Simulation summary

crystal; space group; method; remark; result
triclinic Ca2Cr2O7; P-1, no. 2; r2SCAN+U; -; calculated lowest direct bandgap 0.31 eV
CaAg2TiF8; P2/m; DFT-HSE06; -; "calculated lowest direct bandgap 3.48 eV; calculated energy gap including spin-orbit interaction 3.38 eV"
monoclinic LaAmBr4; C2/c, no. 15; r2SCAN+rVV10; -; "calculated lowest direct bandgap 0.42 eV; calculated energy gap including spin-orbit interaction 0.43 eV"
triclinic BaSr2Ge3S9; P-1, no. 2; DFT-HSE06; -; "calculated lowest direct bandgap 3.41 eV; calculated energy gap including spin-orbit interaction 3.39 eV"
tetragonal PrBi2O4Cl; P4/mmm, no. 123; DFT-HSE06; 4f levels left out; "calculated lowest direct bandgap 2.70 eV; calculated energy gap including spin-orbit interaction 2.08 eV; calculated lowest direct bandgap including spin-orbit interaction 2.57 eV"
rhombohedral Eu3As2S8; R-3c, no. 167; DFT-HSE06; -; calculated lowest direct bandgap 1.62 eV
trigonal MnTaVO6; P-31c, no. 163; DFT-HSE06; -; "calculated lowest direct bandgap 2.08 eV; calculated energy gap including spin-orbit interaction 2.06 eV"
cubic LiScIrSb; F-43m, no. 216; DFT-r2SCAN; -; "calculated lowest direct bandgap 1.26 eV; calculated energy gap including spin-orbit interaction 1.11 eV"
FeIn2PuO8; Cmmm; DFT-HSE06; -; calculated lowest direct bandgap 2.04 eV
orthorhombic Na5IO4Cl2; Amm2, no. 38; DFT-HSE06; -; "calculated lowest direct bandgap 4.66 eV; calculated energy gap including spin-orbit interaction 4.63 eV; calculated lowest direct bandgap including spin-orbit interaction 4.65 eV"
orthorhombic CsCaScF6; Imma, no. 74; DFT-HSE06; -; "calculated lowest direct bandgap 8.39 eV; calculated energy gap including spin-orbit interaction 8.37 eV"
monoclinic AuBrF2; C2/m, no. 12; DFT-HSE06; -; "calculated lowest direct bandgap 2.73 eV; calculated energy gap including spin-orbit interaction 2.65 eV; calculated lowest direct bandgap including spin-orbit interaction 2.73 eV"
cubic Cs2RbAgF6; Fm-3m, no. 225; DFT-HSE06; -; calculated lowest direct bandgap 3.11 eV
rhombohedral CsCo2AsBr8; R-3, no. 148; DFT-HSE06; -; calculated lowest direct bandgap 3.26 eV
CmAt2; R3m; r2SCAN+rVV10; -; "calculated lowest direct bandgap 1.34 eV; calculated energy gap including spin-orbit interaction 0.26 eV"
monoclinic AgHfCl6; C2/m, no. 12; DFT-HSE06; -; "calculated lowest direct bandgap 1.49 eV; calculated energy gap including spin-orbit interaction 1.43 eV"
monoclinic KMn6(P3O10)(P2O7)2; P2_1/m, no. 11; DFT-HSE06; -; calculated lowest direct bandgap 5.41 eV
orthorhombic Sr5Hf3F22; P2_12_12, no. 18; DFT-HSE06; -; "calculated lowest direct bandgap 8.71 eV; calculated energy gap including spin-orbit interaction 8.69 eV; calculated lowest direct bandgap including spin-orbit interaction 8.69 eV"
triclinic C15H18N4; P-1, no. 2; r2SCAN+rVV10; -; calculated lowest direct bandgap 1.81 eV
C14H17N3; P-1; DFT-HSE06; -; "calculated lowest direct bandgap 3.48 eV; calculated energy gap including spin-orbit interaction 3.48 eV"
RbSbCl2F2; P2/c; r2SCAN+rVV10; -; "calculated lowest direct bandgap 3.92 eV; calculated energy gap including spin-orbit interaction 3.84 eV"
Li4NpS5; I4/m; DFT-HSE06; -; calculated lowest direct bandgap 1.61 eV
K2YbMgBi2; P-4m2; DFT-HSE06; -; "calculated lowest direct bandgap 1.15 eV; calculated energy gap including spin-orbit interaction 0.68 eV; calculated lowest direct bandgap including spin-orbit interaction 0.71 eV"
rhombohedral KPd2S3; R-3m, no. 166; DFT-HSE06; -; "calculated lowest direct bandgap 1.79 eV; calculated energy gap including spin-orbit interaction 1.76 eV"
orthorhombic PbY2IrO8; Cmmm, no. 65; DFT-HSE06; -; calculated lowest direct bandgap 0.80 eV
monoclinic Cs3Y2BiSe6; C2/m, no. 12; DFT-HSE06; -; "calculated lowest direct bandgap 3.36 eV; calculated energy gap including spin-orbit interaction 2.61 eV; calculated lowest direct bandgap including spin-orbit interaction 2.61 eV"
orthorhombic NaSc(BH4)4; Cmcm, no. 63; DFT-HSE06; -; "calculated lowest direct bandgap 6.42 eV; calculated energy gap including spin-orbit interaction 6.39 eV"
TbWB4; Pbam; GW (G0W0@HSE06); 4f levels left out; "calculated lowest direct bandgap 0.57 eV; VBM quasiparticle weight Z 0.78; Z(CBM) 0.79"
monoclinic C9H11N3O4; P2_1, no. 4; DFT-HSE06; -; "calculated lowest direct bandgap 3.23 eV; calculated energy gap including spin-orbit interaction 2.87 eV"
K3PaF8; I4/mmm; DFT-HSE06; -; "calculated lowest direct bandgap 6.77 eV; calculated energy gap including spin-orbit interaction 6.57 eV; calculated lowest direct bandgap including spin-orbit interaction 6.57 eV"
tetragonal SrHI; P4/nmm, no. 129; DFT-HSE06; -; "calculated lowest direct bandgap 4.20 eV; calculated energy gap including spin-orbit interaction 3.93 eV; calculated lowest direct bandgap including spin-orbit interaction 4.04 eV"
tetragonal Cs3GdF6; I4/m, no. 87; DFT-HSE06; -; calculated lowest direct bandgap 7.79 eV